With r2SCAN+rVV10//rev-vdW-DF2, we obtain for the reaction SiH3N(CH3)2* → SiH2N(CH3)2* + H* on Mo(110) (remark: not checked against measurements) a surface reaction energy ΔE, each adsorbate in its own cell of -0.32 eV.
With ωB97M-V/C-PCM//B3LYP-D4 with no outer waters and a literature proton hydration energy, we obtain for the aqueous equilibrium C3H7NO2S ⇌ C3H6NO2S⁻ + H⁺ (ligand, in any protonation state: L-cysteinate) (remark: the same calculation in ωB97M-V/SMD missed its lab check) a negative base-10 logarithm of the acid dissociation constant at 25 °C of 9.2.
Calculations on TiBr/C54-TiSi₂(111) (Si-terminated, Si precoverage 8.8 nm⁻²) (1.36 nm² cell) with optB88-vdW//rev-vdW-DF2 (remark: the same calculation in rev-vdW-DF2 missed its lab check on clean surfaces) yield a ΔE_f (vs. Ti(s), HBr(g), H₂(g)) of -2.57 eV and a change in adsorption energy relative to the clean surface (positive = weaker binding) of -0.05 eV.
Calculations on a substitutional Ti impurity at the Zr site (TiZr) in zircon (ZrSiO₄) with r2SCAN with HSE06 band edges (remark: such peaks were too low in GaN; this method missed its lab check on levels) yield an emission peak energy for radiative hole capture in charge state -1 of 3.39 eV.
Calculations on an O atom (bonded to 2 In and 2 Zn; 3.53 Å from the defect) at an O vacancy holding one H (charge +1; as H on metal; the missing O was bonded to 3 In; nearest metals In at 2.0 Å, In at 2.3 Å, In at 2.5 Å, Zn at 3.6 Å and In at 3.7 Å) in amorphous 3:1:2 indium-gallium-zinc oxide with r2SCAN (remark: such values missed their lab check; a learned potential made the glass) yield a ¹⁷O quadrupolar coupling constant C_Q of 0.56 MHz and an electric field gradient asymmetry parameter of 0.77.
With r2SCAN, we obtain for N solute at the Ir Σ5(210)[001] STGB (fcc) (1.21 solute atoms per nm²) (remark: this method missed its lab check) an energy change on moving the solute from its most stable bulk Ir site to the most stable segregation site (negative if bound) of -1.22 eV.
Calculations on a substitutional Ta impurity at the Hf site (TaHf) in monoclinic HZO (space group Pc) (polar orthorhombic phase, Hf and Zr in alternate (001) planes, charge +1, atom: Zr with 7 O at 2.08 to 2.26 Å, 3.7 Å from the defect) with r2SCAN yield a net Bader charge on Zr in the ground state of 2.68 e and a defect-induced change in the Bader charge on zirconium of 0.01 e.
With r2SCAN-D4//ωB97X-D3(BJ), we obtain for gas-phase LaCl₃(OH₂) fragmentation yielding LaCl₃ and H₂O (remark: not checked against measurements) a 0 K bond dissociation energy of 0.97 eV.
Calculations on gaseous InCl(NH3) (name: amminechloroindium) with ωB97M-V without VV10//ωB97X-D3(BJ) yield a total dipole moment of 4.60 D.
Calculations on an O atom (bonded to 3 Ga; 3.97 Å from the defect) at an O vacancy holding two H (charge 0; as two H on metals; the missing O was bonded to 3 Ga; nearest metals Ga at 1.7 Å, Ga at 1.9 Å, Ga at 2.1 Å, Ga at 2.9 Å and Ga at 3.2 Å) in amorphous Ga2O3 with r2SCAN (remark: such values missed their lab check; a learned potential made the glass) yield a ¹⁷O quadrupolar coupling constant C_Q of 6.03 MHz and an electric field gradient asymmetry parameter of 0.21.
With HSE06 (partly with r2SCAN force constants) + T-matrix and Boltzmann transport, we obtain for a substitutional Sc impurity at the Si site (ScSi) in β-silicon nitride (space group P6₃/m) (charge -1, no free-carrier scattering, 1e20 defects/cm³) (remark: the same calculation in r2SCAN missed its lab check on dopants that give free carriers; the defect's scattering is probably a little low; this method makes the pure crystal's conductivity far too high) a mode-averaged phonon-defect scattering rate at ν = 2 THz of 1.6 ns⁻¹, a mode-averaged phonon-defect scattering rate at ν = 3 THz of 25 ns⁻¹, a mode-averaged phonon-defect scattering rate at ν = 4 THz of 78 ns⁻¹, a mode-averaged phonon-defect scattering rate at ν = 6 THz of 210 ns⁻¹, a mode-averaged phonon-defect scattering rate at ν = 8 THz of 180 ns⁻¹ and a mode-averaged phonon-defect scattering rate at ν = 12 THz of 130 ns⁻¹.
With DD-r2SCAN, we obtain for Coᵢ migration in wurtzite zinc(II) oxide (space group P6₃mc) (path: the lowest for long-range travel within one plane, charge +2) (remark: a rival form or path lies close; the supercell may bias an open shell's anisotropy; not checked against measurements) a lowest principal component of the activation elastic dipole tensor, transition state minus the orientation average of the ground state (positive if the crystal expands) of 4.3 eV, an intermediate principal value of the saddle-point elastic dipole tensor relative to the orientation-averaged ground state (positive = expansive) of 6.6 eV and a highest principal value of the activation elastic dipole tensor (saddle point minus orientation-averaged ground state, positive for expansion) of 10.6 eV.
Calculations on one NH3 molecule in hydrogenated amorphous silicon carbonitride (a-SiCN:H, 21 at.% H, Si₄₆N₃₂C₂₆H₂₈ cell) (at one cell's bottleneck, in a ring of 9 Si, 4 C and 5 N atoms, centred 1.39 Å from the nearest atom of the undisturbed glass, closest contact H to H 1.69 Å) with rev-vdW-DF2 on r2SCAN+rVV10 geometries (remark: not checked against measurements; the glass is a bond-switching model; for the intact gas, which may also react with the glass) yield an E_a for permeation (highest transition state on the easiest route through the glass vs. the free gas) of 2.02 eV and a diffusion activation energy E_D (maximum along the most favourable pathway through the glass, measured from the most stable site) of 2.46 eV.
With r2SCAN, we obtain for an O atom (bonded to 3 Zn; 3.76 Å from the defect) at interstitial H (charge -1; as H on metal; nearest metals Ga at 1.6 Å, Zn at 2.1 Å, In at 2.7 Å, Zn at 3.2 Å and Ga at 3.3 Å) in amorphous 1:3:6 indium-gallium-zinc oxide (remark: such values missed their lab check; a learned potential made the glass; usually not the lowest form at this charge; includes a lasting rearrangement of the glass) a ¹⁷O quadrupolar coupling constant C_Q of 3.05 MHz and an electric field gradient asymmetry parameter of 0.73.
Calculations on the reaction SiH3F* → SiH2F* + H* on Si-terminated Mo5Si3(110) with optB88-vdW//rev-vdW-DF2 (remark: the same calculation in rev-vdW-DF2 missed its lab check; the barrier may be too low, as DFT didn't follow the whole path; it probably has a faster way to split) yield a forward activation barrier from the adsorbed reactant of 0.03 eV and a transition-state level on the energy profile, with the gas-phase reactant as zero of -1.10 eV.
With transition-state theory on r2SCAN+rVV10, we obtain for the reaction hexyne → C6H10* (in which the surface's Si-Si bond parts; hexyne = 3-hexyne) on Si(100) (2×1) reconstructed surface with every dimer atom capped by one H (1.18 nm² cell, gas at 10 Pa) (remark: this method missed its lab check on sticking probabilities; with estimated vibrations) a log10 of the site-normalized net reaction rate in s⁻¹ at 150 °C, with competing channels neglected of -18.5, a log10 of the site-normalized net reaction rate in s⁻¹ at 250 °C, with competing channels neglected of -15.2, a log10 of the site-normalized net reaction rate in s⁻¹ at 350 °C, with competing channels neglected of -12.8 and a log10 of the site-normalized net reaction rate in s⁻¹ at 450 °C, with competing channels neglected of -11.1.
Calculations on the reaction Rh(acac)(CO)2* → Rh(acac)(CO)* + CO* on Rh(111) precovered with 23.5 B per nm² (1.57 nm² cell, acac: acetylacetonate) with rev-vdW-DF2 (remark: this method missed its lab check on clean surfaces' barriers; the surface itself rearranges; the layer has a lower arrangement that the search missed; the search may have missed a lower arrangement of the layer; only an estimate, as no saddle converged) yield a forward activation barrier from the adsorbed reactant of 1.02 eV.
With HSE06 ΔSCF, we obtain for a Ga atom (bonded to 4 O at 1.82 to 1.95 Å; 2.5 Å from the defect's centre; 5.1 Å into the amorphous InGa3Zn2O8 from the interface) at an O vacancy (charge +2; 4.1 Å into the amorphous InGa3Zn2O8 from the interface) in a stack of amorphous HfO₂ film on amorphous InGa₃Zn₂O₈ (remark: atoms' shifts narrowly missed their lab check; one small model of the interface; includes a wider rearrangement of the stack; atoms move off their sites) an E_B − ⟨E_B⟩ for Ga 2p (average taken inside the amorphous InGa₃Zn₂O₈ without the defect) of 0.86 eV.
With LAK on r2SCAN geometries, we obtain for an O atom (bonded to 2 Ga and 2 Zn; to 2 Ga and 1 Zn without the defect; 2.51 Å from the defect) at an O vacancy holding one H (charge -1; as H on metal; the missing O was bonded to 1 In, 1 Ga and 1 Zn; nearest metals In at 1.5 Å, Ga at 1.7 Å, Zn at 1.9 Å, Zn at 3.4 Å and Zn at 3.4 Å) in InGaZnO₄ (amorphous, low density, 5.24 g/cm³) (remark: such values missed their lab check; a learned potential made the glass; metals trap two of the electrons, and in HSE06 such forms are almost never as stable as charge +1) a ¹⁷O quadrupolar coupling constant C_Q of 4.49 MHz.
Calculations on SiI4 adsorbed on bare NiAl(110) (coverage 1.08 per nm², intact) with r2SCAN+rVV10 (remark: at best metastable, as a reacted form is lower in r2SCAN+rVV10) yield a Bader charge on the adsorbate (net, positive for electron loss) of -0.11 e and a change in work function on adsorption (ΔΦ) of -0.49 eV.
Calculations on the reaction Rh(C2H4)2Cp(g) + SiHCl3(g) + 3/2 H2(g) → RhSi(s) + CpH(g) + 2 C2H4(g) + 3 HCl(g) with ωB97M(2) with measured sublimation enthalpies and rev-vdW-DF2's formation energy of the solid (remark: the same calculation in ωB97M-V missed its lab check) yield an enthalpy change of the reaction at 298 K of 1.06 eV.
Calculations on the aqueous cleavage of the Si-N bond of SiF3-N(SiH3)2 (a cluster model of silicon nitride) by F⁻ with NH4⁺ (3 further explicit waters, etchant at 1 mol/L, its parts already together, associative path) with ωB97M-V/SMD//B3LYP-D4 (remark: this method missed its lab check) yield an electronic energy of the entrance-channel complex relative to the separated-reactant asymptote of -29.1 kJ mol⁻¹, an electronic energy of intermediate 1 (adduct) referenced to the infinitely separated reactants of -102.6 kJ mol⁻¹, a TS2 electronic energy referenced to the free reactants (Si-O bond-forming step) of -79.8 kJ mol⁻¹, an INT2 (adduct) electronic energy relative to infinitely separated reactants of -91.5 kJ mol⁻¹, an electronic energy ΔE of the third TS (transfer of H) measured from the isolated reactants of -59.9 kJ mol⁻¹ and an electronic energy of the adduct (third intermediate) referenced to the infinitely separated reactants of -74.4 kJ mol⁻¹.
Calculations on orthorhombic LiSrGe₂ (lithium strontium germanide) (space group Pnma) (r2SCAN structure, axes b < a < c) with LAK + Boltzmann transport with a constant relaxation time (remark: the same calculation in r2SCAN missed its lab check on Hall coefficients for a constant mean free path; a component's sign depends on the scattering that is assumed; so anisotropic that a polycrystal's value can lie far from the mean) yield a low-field Hall coefficient R_0 for H ∥ a at T = 295 K of -0.448 ×10⁻¹⁰ m³/C, an ordinary Hall coefficient R_0 at 295 K in a weak field parallel to b (negative for electron-like carriers) of -4.07 ×10⁻¹⁰ m³/C, a low-field ordinary Hall coefficient R_H at 295 K for B ∥ c of 2.46 ×10⁻¹⁰ m³/C and an ordinary R_H at 295 K (low-field limit, directional average, negative if electron-like) of -0.687 ×10⁻¹⁰ m³/C.
With rev-vdW-DF2//r2SCAN+rVV10, we obtain for the etch step (*O)SiF3 + SF4(g) → *OSF3 + SiF4(g) (SF4 breaking the last Si-O back bond; once the site has reacted with 2 HF) on amorphous SiO₂ with a surface OH density of 4.1 nm⁻² (at the Si that starts bonded to F at 1.56, F at 1.57, F at 1.57 and O at 1.60 Å, whose 1.60 Å bond breaks, 1.45 nm² cell) (remark: not checked against measurements; one patch of a glass that a learned potential made; one site of one small amorphous model; the surface is metastable, as it has a lower form) an adsorption energy E_ads before reaction (negative = exothermic) of -0.42 eV, a net energy change from isolated reactants to isolated products of 0.24 eV, a reaction energy from separated reactants to separated products at the most favorable site found of -0.46 eV and a final-state energy relative to the separated reactants (products still adsorbed) of -0.08 eV.